| Formula | Symmetry | System | Method | Calculated band gap [eV] |
|---|---|---|---|---|
| GaTeCl | Pnnm | sheet, 2 layers | HSE06@PBE | 2.94 |